First-principles data

r2SCAN meta-GGA predicts that LiNiCoS4 (Imma) (no spin) has a shear modulus of elasticity of 39 GPa and a tensile modulus of 101 GPa.
QSGW with the vertex gives CdZnS2 (P-4m2, no. 115) a bandgap Eg (QSGW + vertex) of 3.04 eV and an Eg^dir (QSGW + vertex) of 3.04 eV.
r2SCAN meta-GGA gives the (01-12) facet of MgTiN2 (R32, no. 155) a surface energy of 1.22 J/m2.
HSE06 hybrid DFT predicts that Ba3In2O6 (I4/mmm, no. 139) has an E_f of -2.20 eV per atom.
r2SCAN meta-GGA gives the (110) facet of Zn16GeSi16Sb31 (C2, no. 5) a surface energy of 0.69 J/m2.
r2SCAN meta-GGA gives the (10-11) facet of Rb2Pt(BrO3)6 (R-3, no. 148) an energy of adsorption of H2O at a metal or metalloid ion site of -0.56 eV, an energy of adsorption of CO at a metal or metalloid ion site of -0.16 eV and a cation-site adsorption energy of CO relative to that of H2O of 0.40 eV.
r²SCAN+U+rVV10 gives Bi2FeO6 (P321, no. 150) an E_f of -1.24 eV per atom.
r2SCAN meta-GGA predicts that ScV2Al4 (I4/mmm) has a shear modulus of elasticity of 89 GPa and a tensile modulus of 209 GPa.
r²SCANh predicts that CaZn7Ge8Te8O48 (P312, no. 149) has a calculated band gap with SOC of 3.94 eV, a ρ_calc of 6.08 g/cm^3 and an energy above the convex hull of competing phases of 16 meV atom⁻¹.
HSE06 hybrid DFT predicts that InNbF6 (Fm-3m, no. 225) has a net magnetization of 0.00 μ_B/atom.
a hydrogen-like model (on r²SCAN+rVV10's band mass) predicts that interstitial Ag in AgZnInSe3 (Cm) (remark: a hydrogen-like estimate) has a defect donor level below the conduction band edge of 0.01 eV and an ionization energy of the deepest defect level, measured from the nearer band edge of 0.01 eV.
derived from HSE06, and from the study of doping limits (r²SCAN+rVV10, against HSE06's band edges) predicts that Al5Sb3Te3 (Pmm2, no. 25) has a doping-limit window width of 1.28 eV.